formula, case, theory, remark, result
"Mg-doped, O-deficient tetragonal HfO₂ (P42/nmc) with Mg on 6.25% of cation sites and compensating vacancies on 3.12% of O sites", "polar-phase (111) in-plane lattice, ε∥ = -2%, this phase in its lowest-energy epitaxial orientation, single quasirandom Hf₃₀Mg₂O₆₂ supercell", r2SCAN+rVV10, "the tetragonal cell is distorted, and is tetragonal only on average", mean Born effective charge of Mg 2.29 e; mean Born effective charge of Hf 5.11 e; mean Born effective charge of O -2.55 e
t-phase (P42/nmc) ZrO₂ with Mg dopants on 3.12% of cation sites and both compensating (1.56%) and uncompensated (3.12%) vacancies on the O sublattice, "fully relaxed, single Zr₃₁MgO₆₁ SQS", r2SCAN+rVV10, -, mean Born effective charge of Mg 2.39 e; mean Born effective charge of Zr 5.30 e; mean Born effective charge of O -2.73 e